Simulation summary

a-InGaZnO (In:Ga:Zn = 1:4:1), O atom (bonded to 3 Ga; 2.63 Å from the defect) at an O vacancy (charge 0; the missing O was bonded to 3 Ga; nearest metals Ga at 1.4 Å, Ga at 1.7 Å, Ga at 2.0 Å, Ga at 3.3 Å and Ga at 3.7 Å)
functional: LAK on r2SCAN geometries
remark: such values missed their lab check; a learned potential made the glass; includes a lasting rearrangement of the glass
¹⁷O quadrupole coupling constant (C_Q): 4.45 MHz

a-InGaZnO (In:Ga:Zn = 3:2:1), O atom (bonded to 3 In; 3.33 Å from the defect) at interstitial H (charge -1; as a hydroxyl; nearest metals Ga at 2.5 Å, In at 2.7 Å, In at 2.9 Å, In at 2.9 Å and In at 3.0 Å)
functional: LAK on r2SCAN geometries
remark: such values missed their lab check; a learned potential made the glass; it may ionize in a larger cell; metals trap two of the electrons, and in HSE06 such forms are almost never as stable as charge +1; includes a lasting rearrangement of the glass
¹⁷O quadrupole coupling constant (C_Q): 5.03 MHz

non-crystalline Ga-Zn oxide of metal composition Ga:Zn = 1:1, O atom (bonded to 1 Ga and 2 Zn at 1.81 to 1.93 Å), sample 3, generated by quenching, no defect introduced
functional: r²SCAN
remark: such values missed their lab check; a learned potential made the glass; the sign means little, as η is near 1
¹⁷O quadrupole coupling constant (C_Q): 4.76 MHz
electric field gradient asymmetry parameter: 0.98

non-crystalline In-Ga oxide of metal composition In:Ga = 1:5, O atom (bonded to 3 Ga at 1.82 to 1.89 Å) (the lower in coupling of 2 such), sample 8, generated by quenching, no defect introduced
functional: r²SCAN
remark: such values missed their lab check; a learned potential made the glass
¹⁷O quadrupole coupling constant (C_Q): 4.88 MHz
electric field gradient asymmetry parameter: 0.10